Computed values

Calculations on a surface O atom (bonded to H and Si; donating an H bond to O; 0.8 Å below the adsorbate-free surface's top heavy atom) beside reacted tBuCOOH (split into C5H9O2 (on Si) and H (on O)) on dried amorphous SiO2, with strained, exposed Si and 1.4 free OH per nm² (coverage 0.69 per nm²) with PBEsol ΔSCF on r2SCAN+rVV10 geometries (remark: its lab check passed, but had no case like this; one small patch, and a learned potential made the glass; the surface is metastable, as it has a lower form; other products may be lower) yield a core-level O 1s binding energy (from the vacuum level of the adsorbate-free surface, calibrated to one measured line) of 537.97 eV and a core-level O 1s binding-energy shift (relative to the substrate's own line) of -0.21 eV.
With r2SCAN ΔSCF on r2SCAN+rVV10 geometries, we obtain for a surface O atom (bonded to 2 Al, and to B of the adsorbate; 0.5 Å above the adsorbate-free surface's top heavy atom; one of 2 alike) beside reacted BCl3 (split into BCl2 (on Al and O) and Cl (on Al)) on bare α-Al2O3(0001) (coverage 0.73 per nm²) (remark: its lab check passed, but had no case like this; other products may be lower) a core-level O 1s binding energy (from the vacuum level of the adsorbate-free surface, calibrated to one measured line) of 536.81 eV, a core-level O 1s binding-energy shift (relative to the substrate's own line) of 1.48 eV, an initial-state part of the O 1s shift (relative to the substrate's own line) of 1.27 eV and a final-state (screening) part of the O 1s shift (relative to the substrate's own line) of 0.21 eV.
Calculations on a surface O atom (bonded to 2 Hf; 0.4 Å below the surface's top heavy atom; one of 2 alike) of bare, unpassivated amorphous HfO2 with HSE06 ΔSCF on r2SCAN+rVV10 geometries (remark: its lab check passed, but had no case like this; one small patch, and a learned potential made the glass) yield a core-level O 1s binding energy (from the vacuum level, calibrated to one measured line) of 535.38 eV and a core-level O 1s binding-energy shift (relative to the substrate's own line) of -0.24 eV.